- α-Al2O3 [R-3c], C on Al's site next to Mg on Al's site, charge -1, spin 1/2, about C1 symmetry, nucleus: Al with 6 O at 1.76 to 2.08 Å, 2.9 Å from the atom with the most spin: PBEsol on HSE06 geometries ²⁷Al quadrupolar coupling constant -7.45 MHz, atomic spin population (Voronoi partitioning) 0.006 electrons
- wurtzite AlN [P6<sub>3</sub>mc], lithium replacing aluminum next to carbon replacing nitrogen, charge -2, spin 1/2, about C3v symmetry, nucleus: Al with 4 N at 1.83 to 1.91 Å, 4.88 Å from the atom with the most spin, mean of 3 alike: hybrid DFT (HSE06) ²⁷Al quadrupolar coupling constant -5.75 MHz, asymmetry of the EFG tensor 0.22, atomic spin population (Voronoi partitioning) 0.002 electrons, net p-electron spin within the atom's projector augmented-wave sphere 0.001 electrons